First-principles data

Within PBEsol, Mg/Ta co-substituted wurtzite AlN with cation-site fractions of 25% Mg and 12.5% Ta ((0001)-oriented film at +2% biaxial strain, single Al$_{30}$Mg$_{12}$Ta$_6$N$_{48}$ special quasirandom structure, monodomain) (remark: not checked against measurements) is found to have an elastic modulus C11 of 267 GPa, an elastic modulus C12 of 112 GPa, an elastic modulus C13 of 112 GPa, an elastic modulus C33 of 146 GPa and an elastic modulus C44 of 98 GPa.
Within r2SCAN+rVV10, the reaction O-H* + Mo(PhEt)2 → O-Mo(PhEt)(PhEt·H)* (Mo(PhEt)2 = bis(ethylbenzene)molybdenum) at a full inhibitor layer of acetylacetone (enol) (bound by Hacac + OH* → C5H7O2* + H2O; 3.6 per nm²) on a-Al$_2$O$_3$ slab with 7.2 surface OH per nm² (lateral cell area: 1.11 nm²) (remark: not checked against measurements; a higher saddle may lie on the way; one patch of a glass that a learned potential made; the slab has a lower form) is found to have an apparent barrier (transition state vs. separated reactants) of 3.89 eV and a transition-state energy difference between the inhibited and uninhibited surfaces (inhibited − uninhibited, each at its best site) of 3.62 eV.
wurtzite GaN with Zn on 25% of the cation sites and Ti on 25% of the cation sites (stress-free, one quasi-random Ga24Zn12Ti12N48 cell, lowest unconstrained path found for polarization reversal in 48 formula units) was studied in HSE06 on r2SCAN+rVV10 geometries, where its computed bandgap (at the transition state) equals 2.4 eV.
the aqueous cleavage of the Ge-Ge bond of GeH2(GeH3)-GeH3 (a cluster model of germanium) by F⁻ with NH4⁺ (3 additional explicit water molecules, 1 M preassociated etchant, direct pathway without adduct formation) was studied in ωB97M-V/C-PCM//B3LYP-D4 (remark: this method missed its lab check; the change with temperature is unreliable; ωB97M-V's barriers for Ge and SiGe are far above those from measured etch rates), where its base-10 logarithm of the per-bond Eyring rate in s⁻¹ at 80 °C and a pre-associated etchant concentration of 1 mol L⁻¹ equals -10.9.
the Al-terminated Al$_3$Ta(110) slab with Sb substituted at one Al site 1.1 Å below the surface (Sb moves off-site on relaxation) was studied in BEEF-vdW on rescaled rev-vdW-DF2 geometries (remark: the same calculation in rev-vdW-DF2 missed its lab check on pure metals), where its ΔE for host + SbH$_3$(g) → host with Sb in place of one Al + 3/2 H$_2$(g) + Al(s) equals -0.44 eV and its segregation energy E$_{seg}$ with respect to the same type of site at a depth of 4.0 Å (negative if this site is favoured) equals -1.12 eV.
Within ωB97M-V//ωB97X-D3(BJ), the gas-phase dissociative electron attachment e⁻ + HfCl3(dmp) → HfCl2(dmp) + Cl⁻ (dmp: 3-dimethylaminopropyl) (remark: not checked against measurements) is found to have a thermodynamic energy threshold E$_{thr}$ at 0 K of 1.80 eV.
The reaction Mo(cht)(CO)3 → Mo(cht)(CO)2* + CO (Mo(cht)(CO)3 = tricarbonyl(cycloheptatriene)molybdenum) on OH/NH-covered β-Si$_3$N$_4$(0001), with 6.0 OH nm⁻² and 6.0 NH nm⁻² (at a gas pressure of 10 Pa, in a 1.50 nm² simulation cell) was studied in transition-state theory on ωB97M-V//r2SCAN+rVV10 (remark: r2SCAN+rVV10 missed its lab check on sticking probabilities; a higher saddle may lie on the way; the slab has a lower form), where its Arrhenius activation energy E$_a$ with the adsorbed state as initial state, T = 250 °C equals 1.45 eV, its lg(k/s⁻¹) for the reaction starting from the adsorbed state, 250 °C equals -1.4, its log10(k_−1/s⁻¹) for the reverse step at 250 °C equals 5.7 and its log10 of the reaction probability per surface collision at 250 °C equals -12.3.
Within HSE06 (relaxed in HSE06) + transition-state theory with r2SCAN prefactors, one H substituting for O in amorphous Ga$_2$O$_3$ (site-averaged value) (remark: a learned potential made the glass; not checked against measurements) is found to have a log10 k$_{hop}$(100 °C) in s⁻¹, minimum-E$_a$ H migration between metal cations, defect charge +1 of -8.4, a log10 k$_{hop}$(250 °C) in s⁻¹, minimum-E$_a$ H migration between metal cations, defect charge +1 of -2.1 and a log10 k$_{hop}$(400 °C) in s⁻¹, minimum-E$_a$ H migration between metal cations, defect charge +1 of 1.3.
the P21/c monoclinic phase of HfO$_2$ with Sc dopants at 6.25% of cation sites and charge-neutralizing O vacancies at 1.56% of sites (epitaxial constraint: polar phase (111), biaxial strain -2%, orientation of lowest energy for this phase, 1 SQS, Hf$_{30}$Sc$_2$O$_{63}$) was studied in r2SCAN (remark: not checked against measurements; the monoclinic phase is strongly distorted), where its tr(ε^S)/3 (static, relative) equals 20.5, its static out-of-plane κ at fixed strain, long axis ≈55° and twofold axis ≈55° from the film normal, normal within its acute angle equals 20.6, its mean high-frequency relative permittivity equals 4.52, its smallest principal value of ε$_r$^S (static) equals 14.9, its intermediate principal component of the static permittivity tensor (clamped) equals 20.1 and its largest principal static dielectric constant at fixed strain equals 26.5.
Within LAK on r2SCAN geometries, a Zn atom (bonded to 5 O at 1.99 to 2.28 Å) in amorphous oxide with a metal composition of In:Ga:Zn = 5:1:3 (defect-free, melt-quenched sample 1) (remark: such values missed their lab check; a learned potential made the glass) is found to have a QCC C_Q for Zn-67 of 18.1 MHz.
Within r2SCAN+rVV10, NMe3 adsorbed on Ru(0001), with a full layer of H in fcc hollows (molecular adsorption, coverage 0.99 nm⁻²) (remark: not checked against measurements) is found to have an E$_{ad}$ (negative values indicate attraction to the surface) of -0.70 eV.
Within harmonic transition-state theory on optB88-vdW//rev-vdW-DF2, the elementary step CH$_2$CHCCH* + * → CH$_2$CHCC* + H* on Mo(321) (remark: the same calculation in rev-vdW-DF2 missed its lab check on barriers) is found to have a log10 of the forward rate constant in s⁻¹ at 200 °C of 4.6, a log10 of the forward rate constant in s⁻¹ at 300 °C of 6.2, a log10 of the forward rate constant in s⁻¹ at 400 °C of 7.3, a log₁₀(k_−1/s⁻¹), reverse step, per site with θ = 1 for each reacting adsorbate, T = 300 °C of 4.1 and a base-10 logarithm of the reactive sticking coefficient at 300 °C of 0.0.
Within r2SCAN-D4//ωB97X-D3(BJ), the dissociative (e,2e) ionization of gas-phase Ru(CO)$_3$(OH$_2$) to CO⁺ and neutral Ru(CO)$_2$(OH$_2$) (remark: not checked against measurements) is found to have a thermodynamic energy threshold E$_{thr}$ at 0 K of 15.66 eV.
wurtzite GaN alloyed with B at 2.08% of the cation sites (stress-free, single Ga$_{47}$BN$_{48}$ special quasirandom structure, collective polarization reversal through the hexagonal-BN-like intermediate) was studied in r2SCAN+rVV10, where its ½ΔP on switching, c-axis component equals 135.3 μC/cm2, its mean anion displacement between the two polarization states, relative to the cations equals 1.271 Å and its effective charge of an anion over its travel equals -2.97 e.
the aqueous-phase reaction in which HO$_2$⁻ oxidizes the Ge-Ge bond of the germanium model cluster GeH(GeH$_3$)$_2$-GeH$_3$ (3 additional explicit water molecules, 1 M etchant, single-step oxidation) was studied in ωB97M-V/SMD//B3LYP-D4 (remark: this method missed its lab check), where its Gibbs free energy of the reactant complex relative to the separated reactants at 25 °C equals 14.8 kJ mol⁻¹, its Gibbs energy of the transition state relative to the separated reactants (2 Ge-O bonds form, Ge-Ge breaks and O-O breaks, 25 °C) equals 118.8 kJ/mol and its ΔG(separated reactants → product complex) at 25 °C equals -313.2 kJ mol⁻¹.
the gas-phase silylation SiHCl3 + Si2Cl6 → SiHCl2SiCl3 + SiCl4 was studied in ωB97X-D3(BJ), where its length of the reacting Si–Cl bond in the first reactant equals 2.03 Å, its first-reactant Mayer bond order for the Si–Cl bond that undergoes reaction equals 1.22, its Hirshfeld charge of Si in the first reactant equals 0.35 e, its reacting Si–Si bond distance in reactant 2 equals 2.31 Å, its Mayer bond index of the reacting Si–Si bond of the second reactant equals 0.90 and its second reactant's Hirshfeld charge on the reaction-site silicon atom equals 0.24 e.
Within ωB97M-V//PBE0-D3(BJ), the gas-phase reaction Co(iPr-amd)2 → CoH(iPr-amd) + CH3CH(CH3)NC(CH3)NC(CH3)CH3 (iPr-amd: N,N'-diisopropylacetamidinate) (remark: not checked against measurements) is found to have a ΔH$_r$(T = 298 K) of 241.0 kJ mol⁻¹.
Y/Nb co-substituted Pca2₁ ZrO$_2$ (Y on 12.5% of cation sites, Nb on 12.5% of cation sites) (at zero stress, single quasirandom Zr$_{24}$Y$_4$Nb$_4$O$_{64}$ supercell without domain walls, tensor axes: 1 long axis, 3 along P (P = 0 in fluorite)) was studied in r2SCAN+rVV10, where its clamped-ion piezoelectric constant e33 equals 0.65 C m⁻², its internal-strain contribution to the piezoelectric constant e33 equals -2.72 C m⁻² and its clamped-ion elastic constant C33 equals 417 GPa.
one Pt atom on free-standing monolayer h-BN with a single N vacancy was studied in r2SCAN+rVV10 (remark: not checked against measurements; leaving the opening costs more), where its E$_a$ for penetration of the sheet from above, from the landing site equals 4.04 eV and its E$_a$ for penetration of the sheet from below, from the landing site equals 4.04 eV.
Within r2SCAN+rVV10, the reaction O-H* + HfCp(NMe2)3 → O-Hf(C5H5)(NMe2)2* + HNMe2 (HfCp(NMe2)3 = (cyclopentadienyl)tris(dimethylamido)hafnium) on a-SiO$_2$ slab with 4.1 surface OH per nm² (lateral cell area: 1.45 nm²) (remark: this method missed its lab check on barriers; one patch of a glass that a learned potential made; the slab has a lower form) is found to have an apparent barrier (transition state vs. separated reactants) of -1.59 eV and a largest local barrier along the path, from an on-path minimum of 0.21 eV.
An N atom (in C11H24N3Zr; bonded to H, 2 C and Zr; donating an H bond to O) of reacted ZrCp(NMe2)3 (turned into C11H24N3Zr (with H from the slab, on Ga and O)) on amorphous InGaZnO$_4$ surface with OH at an areal density of 6.9 nm⁻² (adsorbed at a surface density of 0.86 × 10¹⁴ per cm²) was studied in HSE06 ΔSCF on r2SCAN+rVV10 geometries (remark: not checked against measurements; one small patch, and a learned potential made the glass; the surface is metastable, as it has a lower form; other products may be lower), where its ΔE$_B$(N 1s) vs. gas-phase CpZr[N(CH3)2]3 (N bonded to 2 C and Zr) equals 2.12 eV.
Within RPBE ΔSCF on r2SCAN+rVV10 geometries, a C atom (bonded to H, N and C, and to Si of the surface) of intact adsorbed pyrrole on clean Si-Co-Si trilayer-terminated CoSi$_2$(111) (adsorbed at a surface density of 0.91 × 10¹⁴ per cm²) (remark: not checked against measurements) is found to have a core-level C 1s binding-energy shift (relative to C bonded to H, N and C in gaseous pyrrole, after adding the adsorbate-free surface's work function) of -0.22 eV.
Within r2SCAN+rVV10, Ta on Zr's site in free-standing monolayer 1T-ZrS2 (remark: a lower bound, as the guest's own compounds aren't counted; not checked against measurements) is found to have an E$_{form}$ of the neutral defect, Zr-rich, Ta reference: bcc bulk of 2.32 eV and an E$_{form}$ of the neutral defect, S-rich, Ta reference: bcc bulk of -2.87 eV.
Within r2SCAN-D4//PBE0-D3(BJ), the gas-phase reaction SnMe2(OMe)2 → SnMe2(OMe) + OMe (remark: not checked against measurements) is found to have a bond dissociation enthalpy at 298 K of 308.6 kJ mol⁻¹.